rutile-type zirconium oxide (P4_2/mnm, no. 136), +2.4% (001) biaxial strain by PET-MAD-S 1.6 (machine-learned potential) => lowest optical phonon at the zone centre (negative if imaginary) 125.1 cm⁻¹
orthorhombic HfMoNb2N4 (Pmm2, no. 25) by PET-MAD-S 1.6 (machine-learned potential) => lowest optical phonon at the zone centre (negative if imaginary) 147.1 cm⁻¹
NbSiC2 (R3m) by PET-OMAD-S (machine-learned potential) => lowest optical phonon at the zone centre (negative if imaginary) 139.8 cm⁻¹
Co2GaAl (P4/mmm), +2% biaxial strain in the (110) plane, other dimensions held by PET-MAD-S 1.6 (machine-learned potential) => lowest optical phonon at the zone centre (negative if imaginary) 173.5 cm⁻¹
Ta5TiC6 (Cmmm) by MACE-MPA-0 (machine-learned potential) => lowest optical phonon at the zone centre (negative if imaginary) 120.1 cm⁻¹
trigonal InBSb2 (P3m1, no. 156) by DFT-PBEsol => lowest optical phonon at the zone centre (negative if imaginary) 25.81 cm⁻¹
tetragonal WCrO6 (P4/mmm, no. 123) by PET-OMat-S (machine-learned potential) => lowest optical phonon at the zone centre (negative if imaginary) -276.7 cm⁻¹
tetragonal titanium orthosilicate (TiSiO4) (I-4, no. 82) by MACE-MPA-0 (machine-learned potential) => lowest optical phonon at the zone centre (negative if imaginary) 76.98 cm⁻¹